DFT results

Compound  Symmetry  Case  Method  Remark  Result
SiHBr3* dissociation into SiHBr2* and Br* on the Si-terminated C49-TiSi2(021) surface (a < c < b)  -  -  rev-vdW-DF2  not checked against measurements  reaction energy with each species adsorbed separately -1.45 eV
monoclinic InGaZnO4 (indium gallium zinc oxide)  P2/m  N-Zn pair (N_O–Zn_Ga), Ga and Zn ordered in rows, charge +3, spin 1/2, on the O site with 1 Ga and 3 In at a mean 2.15 Å, about C1 symmetry, nucleus: Zn with 4 O at 1.88 to 2.07 Å, part of the defect, 2.74 Å from the atom with the most spin  DD-PBE0 on HSE06 geometries  -  eQV_zz/h (⁶⁷Zn) -30.3 MHz; atomic spin population (Voronoi partitioning) 0.003 electrons
a free-standing (-111) film of 6 cation layers cut from monoclinic (P21/c) HfO2  -  2×1 cell, bare, doped with 2 Al for Hf and 1 O vacancy per 87 Å² cell, dopants in the middle layers  LDA on r²SCAN+rVV10 geometries  not checked against measurements  E_sol (α-Al2O3 and m-HfO2 references) 1.737 eV per Al; absolute difference in vacuum-level step between the doped and undoped films 0.02 eV
added Si atom in a-WN  -  relaxed from the largest voids, mean over sites  DFT (r2SCAN)  not checked against measurements; a learned potential made the glass  E_sol vs. bulk Si -0.08 eV